Calculations on the gas-phase dissociative ionization e⁻ + SnCl3(OH) → SnCl2(OH)⁺ + Cl + 2 e⁻ with B2GP-PLYP-D3(BJ)//ωB97X-D3(BJ) (remark: not checked against measurements) yield an Eth (thermochemical, 0 K) of 12.02 eV.
With CCSD(T)//ωB97X-D3(BJ), we obtain for the dissociation of an isolated TaH2F3 molecule into TaH2F2 and F⁻ upon capture of a free electron (remark: not checked against measurements) an Eth (thermochemical, 0 K) of 2.42 eV.
With PBE0-D3(BJ)//ωB97X-D3(BJ), we obtain for the gas-phase dissociative electron attachment e⁻ + EtCHO → CH3CH2CO + H⁻ (parent molecule: propanal) (remark: not checked against measurements) an Eth (thermochemical, 0 K) of 3.08 eV.
With PBE0-D3(BJ)//ωB97X-D3(BJ), we obtain for the gas-phase dissociative ionization e⁻ + AlH2(hmds) → AlH2⁺ + hmds + 2 e⁻ (hmds: bis(trimethylsilyl)amido) (remark: not checked against measurements) an Eth (thermochemical, 0 K) of 11.79 eV.
Calculations on the process ReI2(g) + e⁻ → ReI(g) + I⁺(g) + 2e⁻ with CCSD(T)//ωB97X-D3(BJ) (remark: not checked against measurements; includes a large, rough spin-orbit shift; a ground state's spin is unsure) yield an Eth (thermochemical, 0 K) of 13.54 eV.
With PBE0-D3(BJ)//ωB97X-D3(BJ), we obtain for the process e⁻ + Mo(C2H4)(CO)4 → Mo(C2H4)(CO)3⁻ + CO (DEA, gas phase) (remark: not checked against measurements) an Eth (thermochemical, 0 K) of 0.09 eV.
With PBE0-D3(BJ)//ωB97X-D3(BJ), we obtain for the process MoBr2(CO)4(g) + e⁻ → MoBr(CO)4(g) + Br⁺(g) + 2e⁻ (remark: not checked against measurements) an Eth (thermochemical, 0 K) of 14.29 eV.
With CCSD(T)//ωB97X-D3(BJ), we obtain for the gas-phase ion-pair formation e⁻ + GeMe(vinyl) → Ge(vinyl)⁺ + CH3⁻ + e⁻ (remark: not checked against measurements) an Eth (thermochemical, 0 K) of 9.59 eV.
With PBE0-D3(BJ)//ωB97X-D3(BJ), we obtain for the gas-phase dissociative ionization e⁻ + Nb(NtBu)Cl → Nb(NtBu)⁺ + Cl + 2 e⁻ (remark: not checked against measurements) an Eth (thermochemical, 0 K) of 11.12 eV.
With B2GP-PLYP-D3(BJ)//ωB97X-D3(BJ), we obtain for the N-loss channel forming CH2⁻ in DEA to gaseous H2CN (parent molecule: methaniminyl radical) (remark: not checked against measurements) an Eth (thermochemical, 0 K) of 5.74 eV.
With r²SCAN-D4//ωB97X-D3(BJ), we obtain for the gas-phase dissociative electron attachment e⁻ + AlMe2(OH2) → AlMe2⁻ + H2O (remark: not checked against measurements) an Eth (thermochemical, 0 K) of -0.16 eV.
Calculations on the gas-phase ion-pair formation e⁻ + Rh(PMe3) → Rh⁻ + PMe3⁺ + e⁻ with CCSD(T)//ωB97X-D3(BJ) (remark: not checked against measurements; an atom's spin-orbit lowering may be too small) yield an Eth (thermochemical, 0 K) of 8.97 eV.
Calculations on the gas-phase dissociative electron attachment e⁻ + HOCH2CH2OH → CH2CH2OH⁻ + OH (parent molecule: ethylene glycol) with PBE0-D3(BJ)//ωB97X-D3(BJ) (remark: not checked against measurements) yield an Eth (thermochemical, 0 K) of 3.42 eV.
With ωB97M-V//ωB97X-D3(BJ), we obtain for the gas-phase ion-pair formation e⁻ + InMe2(dmp) → InMe(dmp)⁺ + CH3⁻ + e⁻ (dmp: 3-dimethylaminopropyl) (remark: not checked against measurements) an Eth (thermochemical, 0 K) of 7.70 eV.
With CCSD(T)//ωB97X-D3(BJ), we obtain for the gas-phase ion-pair formation e⁻ + GeMeI → GeMe⁺ + I⁻ + e⁻ (remark: not checked against measurements) an Eth (thermochemical, 0 K) of 6.90 eV.
Calculations on the gas-phase dissociative electron attachment e⁻ + OiPr → iPr⁻ + O (parent molecule: isopropoxyl radical) with CCSD(T)//ωB97X-D3(BJ) (remark: not checked against measurements) yield an Eth (thermochemical, 0 K) of 4.09 eV.
Calculations on the gas-phase ion-pair formation e⁻ + SnMe4 → SnMe3⁺ + CH3⁻ + e⁻ with CCSD(T)//ωB97X-D3(BJ) (remark: not checked against measurements) yield an Eth (thermochemical, 0 K) of 9.32 eV.
Calculations on dissociative electron attachment to gas-phase SnH2(THF) yielding SnH2⁻ and tetrahydrofuran (thf: tetrahydrofuran) with ωB97M-V//ωB97X-D3(BJ) (remark: not checked against measurements) yield an Eth (thermochemical, 0 K) of -0.42 eV.
Calculations on the process MoCl3(g) + e⁻ → MoCl2(g) + Cl⁺(g) + 2e⁻ with ωB97M-V//ωB97X-D3(BJ) (remark: not checked against measurements) yield an Eth (thermochemical, 0 K) of 16.92 eV.
Calculations on the gas-phase ion-pair formation e⁻ + SiCl2(NMe3) → SiCl(NMe3)⁺ + Cl⁻ + e⁻ with ωB97M-V//ωB97X-D3(BJ) (remark: not checked against measurements) yield an Eth (thermochemical, 0 K) of 6.65 eV.
Calculations on gas-phase formation of the bare B⁺ ion via e⁻ + B(NH2) → B⁺ + NH2 + 2e⁻ with ωB97M-V//ωB97X-D3(BJ) (remark: not checked against measurements) yield an Eth (thermochemical, 0 K) of 13.95 eV.
With ωB97M-V//ωB97X-D3(BJ), we obtain for ion-pair dissociation of gaseous WF into W⁺ and F⁻ by electron impact (remark: not checked against measurements; includes a large, rough spin-orbit shift) an Eth (thermochemical, 0 K) of 9.70 eV.
Calculations on the gas-phase dissociative ionization e⁻ + SiF(NHMe) → Si(NHMe)⁺ + F + 2 e⁻ with B2GP-PLYP-D3(BJ)//ωB97X-D3(BJ) (remark: not checked against measurements) yield an Eth (thermochemical, 0 K) of 12.84 eV.
With PBE0-D3(BJ)//ωB97X-D3(BJ), we obtain for the gas-phase dissociative electron attachment e⁻ + Zr(NMe2)2(OH) → Zr(NMe2)(OH)⁻ + NMe2 (remark: not checked against measurements) an Eth (thermochemical, 0 K) of 3.47 eV.